Computed values

1. In2Ag3Au3Sb2 [Pmm2], 1 + 1 superlattice: DFT-r2SCAN E_f 0.0 eV/atom
2. Ba2AuAs [Fm-3m]: DFT-r2SCAN E_f -1.1 eV/atom
3. CoFeNbMg [P4/nmm, No. 129], superlattice period 1 + 1: DFT (LDA) E_f -0.1 eV/atom
4. Ir4In3Pb3 [P2/m], 1 + 1 superlattice: PET-OMAD-S (machine-learned potential) E_f 0.1 eV/atom
5. Mn2FeGe3 [Cmmm]: DFT-r2SCAN (remark: doubtful: it includes the strain energy of another functional's geometry) E_f -0.1 eV/atom
6. Ge2BiAsSe2 [P2_1/m, No. 11], superlattice period 2 + 2: TM (remark: doubtful: it includes the strain energy of another functional's geometry) E_f -0.1 eV/atom
7. Zn6PtNi [P4/mmm, No. 123], superlattice period 1 + 1: DFT-r2SCAN E_f -0.3 eV/atom
8. ordered ZnPbP0.5Sb0.5Bi [P1, No. 1]: PET-OMat-S (machine-learned potential) E_f 0.1 eV/atom
9. MoSi2-type ZnTi2: RPA@r2SCAN E_f -0.2 eV/atom
10. hexagonal SnNi3: DFT-PBEsol E_f -0.2 eV/atom [expt.: formation enthalpy = -93.8 kJ/mol, or -0.243 eV/atom (LT, 298 K)]
11. CuZn3MnZr [R3m, No. 160]: SevenNet-l3i5 (machine-learned potential) E_f -0.1 eV/atom
12. Ag3Au3Sn2 [Pmm2], 1 + 1 superlattice: LAK (remark: doubtful: it includes the strain energy of another functional's geometry) E_f 0.1 eV/atom
13. Ge2InGaBi2Se2 [P3m1], 2 + 2 superlattice: DFT (LDA) (remark: doubtful: it includes the strain energy of another functional's geometry) E_f -0.1 eV/atom
14. zircon-type GdAsO4: DFT-PBEsol E_f -2.4 eV/atom
15. AlPd [Pnma, No. 62]: DFT-r2SCAN E_f -0.8 eV/atom [expt.: AlPd (phase not stated): formation enthalpy = -180 kJ/mol, or -0.95 eV/atom]
16. Al2AuAg [P-1, No. 2], superlattice period 2 + 2: r2SCAN-L (remark: doubtful: it includes the strain energy of another functional's geometry) E_f -0.2 eV/atom